When the reaction Si2H6(g) → Si2H5* + H* (dissociative adsorption; Si2H5 goes to the Ge atom and H to the Si atom) at the two atoms of one dimer (bare Si and bare Ge) on otherwise H-covered Si(001) with a (2×1) reconstruction (A = 2.36 nm² per surface cell) is calculated with r2SCAN+rVV10, the zero-point energy correction to the activation energy from the adsorbed state is -0.02 eV, the zero-point energy correction to the transition-state energy relative to the separated reactants is 0.01 eV, the zero-point vibrational energy (ZPVE) correction to the adsorption energy of the reactant before it reacts is 0.04 eV and the ZPE correction to the reaction energy, separated reactants → product is 0.05 eV.
When Ge on Zr's site in monoclinic ZrO2 (space group P21/c) (charge +1, spin 1/2, about C1 symmetry, nucleus: O with 4 Zr at 2.15 to 2.29 Å, 2.53 Å from the atom with the most spin) is calculated with DD-PBE0 on HSE06 geometries (remark: the sign means little, as η is near 1), the ¹⁷O quadrupole coupling constant is -0.59 MHz.
When Mo(CO)6 on clean Si(100)-p(2×2) with buckled dimers (molecular adsorption, coverage 0.85 nm⁻²) is calculated with r2SCAN+rVV10 (remark: this method missed its lab check; at best metastable, as a reacted form is lower in r2SCAN+rVV10), the adsorption energy E_ads (negative = exothermic) is -0.68 eV.
We ran r²SCAN on tungsten disilicide (space group I4/mmm, #139) (C11b structure, uniaxial tension along [110], all other stress components relaxed) (remark: past the first instability in r2SCAN) and found that its d_min(W–Si) at peak stress (neighbor pairs of the unstrained lattice) is 2.56 Å, its length of the longest original W–Si bond at the stress maximum is 3.06 Å, its d_min(Si–Si) at peak stress (neighbor pairs of the unstrained lattice) is 2.54 Å and its longest Si–Si bond length at peak stress (bonds as defined in the unstrained crystal) is 3.07 Å.
When bis(cyclopentadienyl)ruthenium adsorbed on a full inhibitor layer of 3-hexyne (bound by hexyne → C6H9* + ½ H2; 2.7 per nm²) on bare Cu(111) (1.48 nm² cell) is calculated with rev-vdW-DF2//r2SCAN+rVV10 (remark: not checked against measurements), the adsorption energy of the intact molecule, negative when bound is -0.51 eV.
When CCHCHCC/Ru(10-11) is calculated with RPBE//rev-vdW-DF2 (remark: the same calculation in rev-vdW-DF2 missed its lab check), the energy of formation from CH4(g) and H2(g) is 6.09 eV.
We ran r2SCAN+rVV10 on trisilylamine adsorbed on bare Rh(111) (coverage 1.01 per nm², reacted: split into Si3NH3 (on Rh) and 6 × H (on Rh), 6 Si-H bonds opened) and found that its Ec^nl contribution to E_ads is -0.91 eV.
When the gas-phase dissociation SnMe2(CF3)⁺ → SnMe(CF3) + CH3⁺ is calculated with ωB97M-V//ωB97X-D3(BJ) (remark: not checked against measurements), the reaction energy for dissociation at 0 K is 4.20 eV.
When aq. H2O2 oxidation of Ge(SiH3)(OH)2-SiH3 (Ge-Si bond, SiGe cluster model) (1 further explicit water, etchant at 1 mol/L, multistep oxidation) is calculated with ωB97M-V/SMD//B3LYP-D4 (remark: this method missed its lab check), the electronic energy of the post-reactive complex measured from the reactants at infinite separation is -499.9 kJ/mol.
When La3Ga4Cl (space group I4/mcm, #140) (structure optimized with r2SCAN) is calculated with r2SCAN + Boltzmann transport with a constant mean free path (remark: not checked against measurements), the orbital contribution to the transverse MR ratio (3-axis avg., B·λ = 100 T·nm) is 3.2 %, the orbital contribution to the transverse MR ratio (3-axis avg., B·λ = 1000 T·nm) is 89 %, the orbital LMR at B × MFP = 100 T nm (mean of three axes) is 0.70 % and the orbital LMR at B × MFP = 1000 T nm (mean of three axes) is 11 %.
When the initial uptake of bis(ethylcyclopentadienyl)ruthenium after the inhibitor aniline (100 Pa; a layer with a one-molecule gap in each cell wherever it stays) on bare Ru(0001) as against amorphous Ta2O5 with 4.7 × 10¹⁴ OH/cm² (precursor pressure at the surface 10 Pa) is calculated with transition-state theory on r2SCAN+rVV10 (no better than guessing on published processes) (remark: this method missed its lab check on sticking probabilities; first steps on ideal surfaces, not a film's selectivity; one patch of a glass that a learned potential made; the limits are for a further step that takes 1 s or no time; the slab has a lower form; this approach missed its lab check on selectivity; uptake on Ru(0001) may be too high; uptake on Ta2O5 is rough), the lower bound on log10 of the ratio of uptake rates, Ru(0001) to Ta2O5, at 150 °C is 0.0 and the upper limit of log10 of the uptake rate on Ru(0001) over that on Ta2O5 at 150 °C is 10.2.
When Sb on Ge's site in free-standing monolayer GeSe (puckered) is calculated with dielectric-dependent range-separated hybrid r2SCAN, the maximum stable charge state is 1 e and the minimum stable charge state is -1 e.